compound; symmetry; system; theory; remark; result
hydroxyl-terminated monoclinic HfO₂(1̄11) with 2.3 terminal and 2.3 bridged OH per nm²; -; band of the O-H stretch of OH bonded to Hf (one mode per cell) at the reacting site before the step O-H* + Si(nPr)Cl3 → O-Si(nPr)Cl2* + HCl, 1.3 nm² cell; r2SCAN+rVV10; such values missed their lab check in r2SCAN+rVV10; "harmonic wavenumber 3809 cm-1; anharmonic wavenumber (Morse estimate) 3623 cm-1; harmonic wavenumber with D in place of H 2772 cm-1"
gas-phase ion-pair formation e⁻ + MnCp(CO)2(NH3) → MnCp(CO)(NH3)⁻ (as loosely held pieces) + CO⁺ + e⁻; -; -; PBE0-D3(BJ)//ωB97X-D3(BJ); "not checked against measurements; the double hybrid and the other functionals disagree"; thermochemical threshold energy at 0 K 15.09 eV
Si₂H₆* → SiH₃SiH₂* + H*, Co/Si-terminated CoSi(100), 1.3 iPr-amd nm⁻² precoverage; -; 1.56 nm² cell, iPr-amd: N,N'-diisopropylacetamidinate; rev-vdW-DF2; this method missed its lab check on clean surfaces' barriers; "reverse activation barrier from the separately adsorbed products 1.12 eV; energy of the transition state relative to the gas-phase reactant -1.77 eV"
one adsorbed tungsten atom at a step with a triangular microfacet (B type) on the (111) surface of iridium; -; -; transition-state theory on RPBE with r2SCAN+rVV10's prefactor; "the same calculation in r2SCAN+rVV10 missed its lab check on barriers; the search for paths was incomplete; the adatom is metastable, as it's lower once it enters or rearranges the surface; a saddle lies slightly off the traced path"; "rate per path of hopping on the terrace (25 °C) 50 s⁻¹; rate per path of hopping on the terrace (100 °C) 7300 s⁻¹; rate per path of hopping on the terrace (250 °C) 2.2e+06 s⁻¹; rate per path of hopping on the terrace (400 °C) 5.1e+07 s⁻¹"
zinc-blende InP; F-43m; O on P's site next to Si on In's site, charge +1, spin 1/2, about Cs symmetry, nucleus: In with 3 P at 2.54 to 2.56 Å, with the most spin, mean of 2 alike; r2SCAN on HSE06 geometries; "this charge is never the stable one; the isotropic part lacks core polarization; in a test radical the isotropic part was over 25% off the all-electron value"; "isotropic ¹¹⁵In hyperfine coupling a 943 MHz; axial ¹¹⁵In hyperfine coupling b (A∥ = a + 2b) 68.9 MHz"
S-doped GaP (F-43m, 3.9×10²⁰ cm⁻³, 1.56% of P sites substituted); -; periodic array of neutral dopants, at the undoped r2SCAN lattice, no spin-orbit coupling; LAK on r2SCAN geometries; "not checked against measurements; the sampled k-points may miss some valleys"; Fermi level above the conduction band edge 0.129 eV
polar o-phase (Pca21) Hf₀.₅Zr₀.₅O₂ (001) layer between two grounded Si-terminated CoSi₂ (001) contacts; -; 8 cation planes thick, ordered alloy, fluorite-type CoSi2 strained to fit the film, abrupt single-domain model, polarization counted from cubic fluorite, with 1/2 O removed and 1/2 F added for each outermost cation at its top interface; PBEsol on r2SCAN+rVV10 geometries; "not checked against measurements; the electrode is strained by up to 5.1%; such voltages were far off in lab checks, mostly with the wrong sign"; built-in voltage (top electron barrier minus bottom, at zero displacement field) -0.04 V
reaction of WOFI₃ with HI to form WOI₄ and HF in the gas phase; -; -; transition-state theory with Eckart tunneling on CCSD(T)//ωB97X-D3(BJ); "the same calculation in ωB97M-V missed its lab check on rates; its basis overbinds saddles with such heavy atoms, so the barrier is probably too low"; "log10 of the rate constant in cm³ molecule⁻¹ s⁻¹ (100 °C, high-pressure limit) -20.2; log10 of the rate constant in cm³ molecule⁻¹ s⁻¹ (200 °C, high-pressure limit) -19.0; log10 of the rate constant in cm³ molecule⁻¹ s⁻¹ (300 °C, high-pressure limit) -18.2; log10 of the rate constant in cm³ molecule⁻¹ s⁻¹ (400 °C, high-pressure limit) -17.5"
borophosphosilicate glass (BPSG) with 3 B and 2 P atoms per 14 Si atoms (Si₂₈B₆P₄O₇₅ cell); -; reaction P-O + HBr → P-Br + H-O of one molecule with one P-O bond, at one 1.58 Å bond picked as typical, with the attacked P bonded to 4 O, and the leaving O to 1 B and 1 P at an angle of 140° to the bond; transition-state theory on r2SCAN+rVV10; "not checked against measurements; the glass is a bond-switching model; the highest of 2 saddles; no tunnelling or back reaction"; "log10 of the prefactor in s⁻¹ (including the zero-point term, 25 °C) 12.4; log10 of the prefactor in s⁻¹ (including the zero-point term, 400 °C) 12.6; log10 of the prefactor in s⁻¹ (including the zero-point term, 900 °C) 12.6"
adsorbed Ti monomer on fully F-capped Si(111) (one F per topmost Si); -; -; DFT (PBEsol); "the same calculation in r2SCAN+rVV10 missed its lab check on metal adatoms; the adatom is metastable, as it's lower once it enters or rearranges the surface; an idealized termination"; adsorption energy from the free atom (negative if bound) -3.556 eV
amorphous GaF₃ (a-GaF₃); -; reaction Ga* + 3 F* + C2H6(g) → Ga vacancy + GaF2(C2H5)(g) + HF(g) at a top Ga atom (originally bonded to 5 F), 1.39 nm² cell; r2SCAN+rVV10; "this method missed its lab check on which materials etch; one site of one small amorphous model"; overall reaction energy per atom removed 3.69 eV
a-InGaO (In:Ga = 1:5); -; O atom (bonded to 1 In and 2 Ga at 1.84 to 2.11 Å), defect-free, quenched sample 5; HSE06 on r2SCAN geometries; "such values missed their lab check; a learned potential made the glass"; quadrupole coupling C_Q of ¹⁷O 4.26 MHz
H_i near the interface of nitrided SiO₂ with polar-face 4H-SiC; -; 4.7 Å into the 4H-SiC from interface 2, the C face, (000-1), of 4H-SiC against nitrided SiO2, bonded to 1 C at charge +1, bonded to 4 Si at charge -1; TASK; "one site in one model; its depth differs with its charge; the same calculation in HSE06 missed its lab check"; transition level above valence band of 4H-SiC (+1/-1) 1.50 eV
the gas-phase abstraction Nb(CH3O)5 + CH3 → Nb(CH3O)4(HCHO) + CH4; -; -; PBE0-D3(BJ)//ωB97X-D3(BJ); the same calculation in ωB97M-V missed its lab check on transition metals' reaction enthalpies; reaction enthalpy at 298 K -56.5 kJ/mol
β-Si3N4(0001) with 6.0 OH and 6.0 NH per nm²; -; "etch step (*N)2SiF2 + HF(g) + H2O(g) → (*N)SiF3 + *NH + H2O(g) (HF breaking the Si-N back bond, with H2O as the proton's relay; once the site has reacted with 1 HF; the site also has a dative bond to *NH2), 1.50 nm² cell"; r2SCAN+rVV10; the surface is metastable, as it has a lower form; change in the cell's outward dipole (after the step, with any gaseous product gone, from the surface before the step) 0.15 e Å
rutile TiO₂; P4₂/mnm, no. 136; Ga at the Ti position complexed with interstitial H (Ga_Ti–Hᵢ), charge 0, atom: Ga with 6 O at 1.94 to 2.03 Å, part of the defect; HSE06 ΔSCF on r2SCAN geometries; such values missed their lab check, which had only other elements; core-level Ga 2p binding-energy shift (relative to Ga on Ti's site at charge -1) 0.10 eV
splitting of Si₃H₈* into SiH₃SiH₂* and SiH₃* on the silicon-terminated (101̄2) face of NbSi₂ already carrying 9.1 adsorbed chlorine atoms per square nanometer; -; 1.53 nm² cell; harmonic transition-state theory on rev-vdW-DF2; "this method missed its lab check on clean surfaces' barriers; the surface itself rearranges; an adsorbed state may be short-lived; it may split as it lands; the layer has a lower arrangement that the search missed; the layer rearranges into a higher form than its reference, and a lower one may exist; the search may have missed a lower arrangement of the layer; may include a further rebuilding of the surface; getting through the layer probably has a higher barrier; only an estimate, as no saddle converged"; "log10 of the forward rate constant in s⁻¹ (200 °C) -5.8; log10 of the forward rate constant in s⁻¹ (300 °C) -3.1; log10 of the forward rate constant in s⁻¹ (400 °C) -1.2"
a-InZnO (In:Zn = 1:2); -; "O atom (bonded to 1 In and 3 Zn; 3.37 Å from the defect) at interstitial H (charge -1; as H on metal; nearest metals Zn at 1.6 Å, Zn at 1.8 Å, Zn at 2.5 Å, In at 2.9 Å and Zn at 3.3 Å)"; LAK on r2SCAN geometries; "such values missed their lab check; a learned potential made the glass; usually not the lowest form at this charge"; quadrupole coupling C_Q of ¹⁷O -2.90 MHz
wurtzite GaN; P63mc; Mn on Ga's site next to a vacancy of Ga, charge 0, spin 5/2, about Cs symmetry, nucleus: Ga with 4 N at 1.92 to 1.95 Å, 5.54 Å from the atom with the most spin, mean of 2 alike; hybrid DFT (HSE06); may be spin-contaminated; "quadrupole coupling eQVzz/h of ⁶⁹Ga 11.4 MHz; field-gradient asymmetry η 0.22; net spin on the atom (in its Voronoi cell) -0.005 electrons; net s spin on the atom (in its PAW sphere) -0.006 electrons; net p spin on the atom (in its PAW sphere) -0.011 electrons; net d spin on the atom (in its PAW sphere) 0.009 electrons"
gaseous SbCl2(OMe); -; name: dichloro(methoxo)antimony; G0W0@ωB97X-D3(BJ)//ωB97X-D3(BJ); -; binding energy of occupied level 1 (counted from the highest, with levels of like energy grouped) 10.7 eV
IrAl; Pm3̄m, no. 221; randomly distributed substitutional Cl on Ir sites, 11.8 per 100 lattice sites, or 24% of the Ir sites; DFT (PBEsol); "the lattice partly rebuilt itself on relaxing; a cell changed shape, which a film might not allow; not fully relaxed"; "typical distance from Cl to the nearest Cl 2.88 Å; typical distance from Cl to the nearest Ir 2.61 Å; typical distance from Cl to the nearest Al 2.31 Å; typical distance from Ir to the nearest Ir 2.91 Å; typical distance from Ir to the nearest Al 2.49 Å; typical distance from Al to the nearest Al 2.82 Å"
wurtzite ZnO doped with Y (12.5% of cation sites), charge-compensated by cation vacancies (6.25% of cation sites); -; stress-free, one quasi-random Zn39Y6O48 cell, uniform polarization reversal through the layered hexagonal structure; r2SCAN+rVV10; "not checked against measurements; includes an atom's hop to another site"; "switching barrier 112.9 meV per formula unit; energy of the reversed state relative to the start, with the dopants left in place 31.6 meV per formula unit"
additional nickel atom in the amorphous HfAl₂O₅ matrix; -; charge +2, Fermi level at mid-gap, mean over cells' lowest sites; DFT (r2SCAN); "not checked against measurements; a learned potential made the glass; the glass settled further in some cells"; "solution energy (against bulk Ni) 0.97 eV; solution energy (against a free Ni atom) -3.62 eV"
interstitial H near the interface of SiO2 on the polar faces of GaN; -; 1.2 Å into the GaN from interface 1, the Ga face, (0001), of GaN against SiO2, bonded to 1 N at charge +1, bonded to 1 Ga at charge -1, Fermi level at the VBM of GaN, against H2 molecules; HISS; "one site in one model; its depth differs with its charge; not checked against measurements"; formation energy (charge -1) 2.85 eV